Simulation summary

Task: estimate the r2SCAN result for Pd impurity at the (21-31) twin boundary of hcp Ru (1 solute atom per 0.93 nm²) (remark: this method missed its lab check).
Answer: energy change on moving the solute from a substitutional site in bulk Ru to the most stable segregation site -0.54 eV

Q: What does HSE06 give for La_Al–C_O in α-aluminum oxide (charge +1, spin 1/2, about C1 symmetry, nucleus: Al with 4 O at 1.75 to 2.14 Å and 1 C at 1.94 Å, 1.94 Å from the atom with the most spin) (remark: this charge is never the stable one)?
A: The site spin magnetisation (Voronoi-cell integration) is 0.032 electrons, the s-orbital spin population in the atom's PAW sphere is 0.009 electrons, the l = 1 component of the spin population in the atom's PAW sphere is 0.015 electrons and the d-orbital spin population in the atom's PAW sphere is 0.007 electrons.

Task: estimate the HSE06 result for Fe_La in hexagonal lanthana (spin-polarized, total moment 5 μB at charge state 0 and 4 μB at charge state -1) (remark: such values missed their lab check).
Answer: structural relaxation energy of the q = 0 state from the atomic positions of the q = -1 state 1.80 eV and structural relaxation energy of the q = -1 state from the atomic positions of the q = 0 state 1.31 eV

Q: What does LAK give for substitutional Y on the Hf site in the Mo(110)/m-HfO2(010)/Mo(110) metal–insulator–metal stack (d = 2.6 Å from the electrode's outermost plane, interface 1, 1 Mo + 5 O coordination, 9.4×10¹³ cm^-2) (remark: one site in one model; not checked against measurements)?
A: The E^f at the electrode EF against elemental hcp Y and hcp Hf is -0.26 eV.